Simulation summary

PBEsol+SOC run on SrPdMnGe2 (space group No. 22) finished: net magnetic moment = 0.62 μB/atom